{"compound": "tetragonal polymorph of HfO2 (P42/nmc) with cerium replacing 12.5% of the host cations", "system": "polar-phase (111) in-plane lattice, ε_∥ = -2%, this phase in its lowest-energy epitaxial orientation, single quasirandom Hf28Ce4O64 supercell", "method": "r2SCAN+rVV10", "remark": "the tetragonal cell is distorted, and is tetragonal only on average", "effective coordination number of cerium": 7.0, "average bond length of Ce [Å]": 2.281, "effective coordination number of hafnium": 6.3, "average bond length of Hf [Å]": 2.126, "effective coordination number of oxygen": 3.2, "average bond length of O [Å]": 2.141}
{"compound": "SiF3(OH)2⁻ (aq)", "system": "singlet trigonal-bipyramidal complex", "method": "B3LYP-D4/C-PCM with 12 explicit outer waters", "mean length of the Si–F bonds [Å]": 1.698, "mean Si–OH bond distance [Å]": 1.659, "number of solute–H···OH₂ hydrogen bonds to the outer waters": 2, "number of HOH···solute hydrogen bonds from the outer waters": 5}
{"compound": "breaking of the Si–Br bond in SiH3-Br by aqueous OH⁻", "system": "1 M etchant, +3 explicit H2O, direct reaction, no adduct formed", "method": "DLPNO-CCSD(T)/CBS//B3LYP-D4 plus ωB97M-V/SMD solvation", "remark": "this method missed its lab check; no saddle was found, so a constrained structure stands in for it; in ωB97M-V/SMD it lies below a neighboring minimum, so is no barrier from that side", "Gibbs free energy of the transition state (Si–O formation, Si–Br cleavage and H transfer) relative to the separated reactants at 25 °C [kJ mol⁻¹]": 31.8}
{"compound": "amorphous oxide with a metal composition of In:Ga:Zn = 2:3:1", "system": "In atom (with a share of the trapped electrons; neighbours O at 2.12, 2.17, 2.33, 2.38 and 2.53 Å; nearest metal Zn at 2.70 Å; 2.52 Å from the defect) at interstitial H (charge -1; as a hydroxyl; nearest metals Ga at 2.3 Å, Ga at 2.4 Å, Ga at 2.5 Å, In at 2.5 Å and In at 2.8 Å)", "method": "HSE06 on r2SCAN geometries", "remark": "such values missed their lab check, which had only other elements; a learned potential made the glass; it may ionize in a larger cell; metals trap two of the electrons, and in HSE06 such forms are almost never as stable as charge +1; the sign means little, as η is near 1", "C_Q (e²qQ/h) of ¹¹⁵In [MHz]": -181, "EFG asymmetry parameter η": 0.84}
{"compound": "the reaction Al(CH3)2BrCl* + ScBr2* → Al(CH3)BrCl* + Sc(CH3)Br2* on Al/Sc-terminated Al3Sc(111)", "method": "rev-vdW-DF2", "remark": "this method puts whole depositions too far uphill", "reaction energy E_rxn, non-interacting separate adsorbates [eV]": -0.49}
{"compound": "dissociative attachment of a free electron to CHFBr2 (gas phase, products CHBr2⁻ and F)", "method": "B2GP-PLYP-D3(BJ)//ωB97X-D3(BJ)", "remark": "not checked against measurements", "thermochemical onset at 0 K [eV]": 2.89}
{"compound": "the gas-phase reaction S(OEt)2 → S(OEt) + OEt", "method": "r2SCAN-D4//PBE0-D3(BJ)", "remark": "not checked against measurements", "bond strength as the dissociation enthalpy at T = 298 K [kJ mol⁻¹]": 243.1}
{"compound": "Ni adatom on free-standing O-doped 1H-WS2 monolayer (one upper-face S replaced by O)", "system": "relaxed adsorption geometry, approach from above", "method": "r2SCAN+rVV10", "remark": "this method missed its lab check", "z − z_mid, with z_mid the mid-plane of the sheet [Å]": 2.39}
{"compound": "Si(100)-(2×1):H,OH with one of each on every dimer and all OH along the same edge of the row", "system": "C atom (in a molecule with no bond to the surface; bonded to 3 H and C) of intact adsorbed acetic acid, surface concentration Γ = 0.85 nm⁻²", "method": "HSE06 ΔSCF on r2SCAN+rVV10 geometries", "remark": "at best metastable, as a reacted form is lower", "C 1s core ionization energy (relative to the vacuum level of the surface with no adsorbate, calibrated using one experimental peak) [eV]": 290.25}
{"compound": "alpha-quartz silicon dioxide", "system": "point defect Os_Si, spin magnetic moments of 0 and 1 μB in charge states 0 and -1, respectively, metastable in charge state -1", "method": "DFT-HSE06", "remark": "the spin is unsure; a lower electronic state was found", "(-/0) thermodynamic transition level above the valence band edge [eV]": 5.28, "(-/0) thermodynamic transition level below the conduction band edge [eV]": 2.55}
{"compound": "an O vacancy near the interface of Si4O5N2 on Si(001)", "system": "0.3 Å into the amorphous Si4O5N2 from interface 1, total charge 0, reaction: Si-Si + HF → Si-F + H-Si", "method": "r2SCAN+rVV10", "remark": "one path at one site in one model; the reactants have a lower arrangement; not checked against measurements", "initial-state energy relative to the isolated neutral site and gas-phase HF [eV]": 0.61}
{"compound": "NiSi", "space_group": "Pnma", "system": "MnP-type structure, axes b < a < c, in shear on (010) along [100], other stresses relaxed", "method": "DFT-r2SCAN", "remark": "not checked against measurements; not well converged with the k-mesh, so an early peak may not be real", "γ_eng at τ_peak [%]": 16.4}
{"compound": "H atom transfer from adsorbed SiH2F to the Si-terminated (112) surface of tetragonal MoSi2, leaving SiHF*", "method": "rev-vdW-DF2", "remark": "not checked against measurements", "reaction energy E_rxn, non-interacting separate adsorbates [eV]": -0.32}
{"compound": "alpha-tantalum metal", "system": "point defect Fe_Ta", "method": "DFT-PBEsol", "remark": "this method missed its lab check", "triply degenerate eigenvalue of the elastic dipole tensor (> 0 for dilatation of the crystal) [eV]": -10.1}
{"compound": "cubic cobalt disilicide (CoSi2)", "space_group": "Fm-3m", "system": "point defect Ti_Si", "method": "r2SCAN + defect scattering theory", "remark": "not checked against measurements", "residual resistivity per atomic percent in the dilute limit [μΩ cm per at.%]": 9.16}
{"compound": "bare Ru(0001)", "system": "tris(tert-butoxy)(hydroxy)silane adsorbed, 1.01 nm² cell", "method": "r2SCAN+rVV10", "remark": "crowded by its periodic images", "d(O_ads–Ru_surf), shortest [Å]": 2.21, "adsorbate net charge from Bader analysis [e]": -0.07}
{"compound": "N at the Cu(111)/TaN(0001) coincidence interface with Ta-terminated WC-type TaN", "system": "A = 0.66 nm² per solute, coincidence lattice of 4:3 surface meshes, azimuthal rotation 30°, TaN strained by -0.6% and -0.6%", "method": "RPBE", "remark": "the same calculation in r2SCAN missed its lab check; an idealized interface, with no sites tried inside the TaN; the conductor would break within itself first", "Rice-Wang embrittlement energy per solute atom, signed negative for embrittlers and positive for cohesion enhancers, solute ending up on the TaN fracture surface [eV]": -1.97}
{"compound": "amorphous InGaZnO4", "system": "O atom (bonded to 2 In and 2 Ga at 1.89 to 2.31 Å), defect-free, quenched sample 2", "method": "r2SCAN with semicore states", "remark": "such values missed their lab check; a learned potential made the glass", "C_Q(¹⁷O) [MHz]": -2.37}
{"compound": "O–Ar pair (neutral atoms, isolated)", "system": "lowest state found, referenced to the free atoms", "method": "scalar-relativistic CCSD(T)", "remark": "not checked against measurements", "pair potential V(r) at r = 0.35 Å [eV]": 958.1, "pair potential V(r) at r = 0.4 Å [eV]": 694.1, "pair potential V(r) at r = 0.45 Å [eV]": 521.4, "pair potential V(r) at r = 0.5 Å [eV]": 401.0, "pair potential V(r) at r = 0.6 Å [eV]": 234.8, "pair potential V(r) at r = 0.7 Å [eV]": 132.1}
{"compound": "amorphous In-Ga-Zn oxide (In:Ga:Zn = 4:2:3)", "system": "In atom (bonded to 4 O; to 5 O without the defect; 2.43 Å from the defect) at an O vacancy holding one H (charge +1; as H on metal; the missing O was bonded to 3 In; nearest metals In at 2.1 Å, In at 2.2 Å, In at 2.4 Å, In at 3.1 Å and In at 3.2 Å)", "method": "DFT-r2SCAN", "remark": "not checked against measurements; a learned potential made the glass; without the cell's charged background, about 0.2 eV higher per unit of positive charge; with the core hole its sign may differ", "In 1s binding energy shift without final-state effects, relative to the In average in the defect-free film [eV]": 0.30, "In 1s binding energy shift in the initial-state approximation, relative to the same atom without the defect [eV]": 0.42}
{"compound": "reactant complex of the gas-phase reaction CoCp(CO) + HOSiH2OSiH2OH → CoH(OSiH2OSiH2OH)Cp(CO)", "system": "triplet; second reactant: a molecular model of a pair of neighbouring silanols; surface modeled: silica", "method": "r2SCAN-D4//ωB97X-D3(BJ)", "remark": "not checked against measurements", "H − H(separated reactants) at 298 K [kJ mol⁻¹]": -49.8}
{"compound": "the third transition state in the aqueous cleavage of the Si-N bond of Si(NH2)2F-NHSiH3 (a cluster model of silicon nitride) by HF2⁻", "system": "4 further explicit waters, etchant at 1 mol/L, associative path; at this point: Si-F forms", "method": "B3LYP-D4/C-PCM", "r(Si–N_leaving) [Å]": 1.755, "magnitude of the imaginary vibrational frequency [1/cm]": 107, "Si···F distance for the bond being formed [Å]": 2.329, "forming bond–leaving group bond angle [degrees]": 173}
{"compound": "6-atom Co cluster on the TiN(111) surface terminated with a monolayer of O substituting for the next N layer", "system": "unreacted on the surface", "method": "RPBE", "remark": "the same calculation in r2SCAN+rVV10 missed its lab check; an idealized termination", "energy of the heaped or upright form less the flat-lying form [eV]": -0.70}
{"compound": "cubic aluminum (Al)", "space_group": "Fm-3m", "system": "tensile loading in the [111] direction, uniaxial stress state", "method": "RPBE", "true stress at 1% tensile strain [GPa]": 0.83, "true stress at 2.5% tensile strain [GPa]": 1.99, "true stress at 5% tensile strain [GPa]": 3.71, "true stress at 7.5% tensile strain [GPa]": 5.19, "true stress at 10% tensile strain [GPa]": 6.45, "true stress at 12.5% tensile strain [GPa]": 7.51}